Simulation summary

formula; symmetry; theory; volume [Å³ per atom]
monoclinic In₈SnPb; C2/m; DFT-PBEsol; 26
orthorhombic CaMgAuAl; Cmc2₁; PET-OMat-S (machine-learned potential); 22